Simulation summary

We ran HSE06 on interstitial Cu in alpha-Al2O3 (space group R-3c) (charge +1) and found that its distance from Cu to O (the 6 nearest O) is 2.06 Å, its stretching force constant between Cu and O (the 6 nearest O) is 5.2 eV/Å², its distance from Cu to Al (the 2 nearest Al) is 2.18 Å and its stretching force constant between Cu and Al (the 2 nearest Al) is 8.7 eV/Å².
When a Cu interstitial (Cuᵢ) in β-Ga₂O₃ (space group C2/m) (net charge +1 e) is calculated with HSE06, the distance from Cu to O (the 2 nearest O) is 1.80 Å, the stretching force constant between Cu and O (the 2 nearest O) is 17.7 eV/Å², the distance from Cu to Ga (the 2 nearest Ga) is 2.44 Å and the stretching force constant between Cu and Ga (the 2 nearest Ga) is 4.0 eV/Å².